An atomically thin sheet of t-barium tetrafluorostannate (1 layer) was studied in DFT (LDA), where its ionization potential (IP) equals 5.68 eV.
A neutral aluminum antisite on the indium site in CuAu-I InAlAs2 (32-atom cell, from the pure elements) was studied in MACE-MPA-0 (machine-learned potential), where its ΔEf equals -0.43 eV.